We ran DFT (r2SCAN) on B1 Ge2 Hf6 (space group No. 189) and found that its Im ε_inter at ħω = 0.5 eV is 39, its Im ε_inter at ħω = 0.75 eV is 26, its Im ε_inter at ħω = 1 eV is 20, its Im ε_inter at ħω = 1.25 eV is 17, its Im ε_inter at ħω = 1.5 eV is 23 and its Im ε_inter at ħω = 2 eV is 29. We ran DFT (r2SCAN) on In2 Sn1 Zr9 (space group No. 123) and found that its Im ε_inter at ħω = 3 eV is 14 and its Im ε_inter at ħω = 5 eV is 6.0. When Mg2Au3Zn2 (space group Cmmm) is calculated with DFT (r2SCAN), the Im ε_inter at ħω = 3 eV is 4.6 and the Im ε_inter at ħω = 5 eV is 3.0. When Y3Ta2N6 (space group I4/mmm) is calculated with DFT (r2SCAN), the Im ε_inter at ħω = 3 eV is 5.8 and the Im ε_inter at ħω = 5 eV is 10. We ran DFT (r2SCAN) on Pd2 Ti1 (space group No. 139) and found that its Im ε_inter at ħω = 3 eV is 28 and its Im ε_inter at ħω = 5 eV is 8.3. We ran DFT (r2SCAN) on Co1 Cu1 Sc1 Zr1 (space group No. 216) and found that its Im ε_inter at ħω = 3 eV is 11 and its Im ε_inter at ħω = 5 eV is 8.8. When N1 S3 Sc8 Se3 (space group No. 166) is calculated with DFT (r2SCAN), the Im ε_inter at ħω = 3 eV is 5.4 and the Im ε_inter at ħω = 5 eV is 5.8. When Al3 Pd2 U1 (space group No. 191) is calculated with DFT (r2SCAN), the Im ε_inter at ħω = 3 eV is 12 and the Im ε_inter at ħω = 5 eV is 10. When Al6 Cu1 La1 (space group No. 123) is calculated with DFT (r2SCAN), the Im ε_inter at ħω = 0.5 eV is 83, the Im ε_inter at ħω = 0.75 eV is 47, the Im ε_inter at ħω = 1 eV is 32, the Im ε_inter at ħω = 1.25 eV is 34, the Im ε_inter at ħω = 1.5 eV is 30 and the Im ε_inter at ħω = 2 eV is 27. We ran DFT (r2SCAN) on Sc3NiPd2 (space group P4/mmm) and found that its Im ε_inter at ħω = 3 eV is 6.5 and its Im ε_inter at ħω = 5 eV is 13. When Ba2 Mn1 O6 Re1 (space group No. 225) is calculated with r2SCAN+U, the Im ε_inter at ħω = 3 eV is 0.34 and the Im ε_inter at ħω = 5 eV is 1.7. When Ca2Pd3CuSi4 (space group P-4m2) is calculated with DFT (r2SCAN), the Im ε_inter at ħω = 3 eV is 4.2 and the Im ε_inter at ħω = 5 eV is 6.3.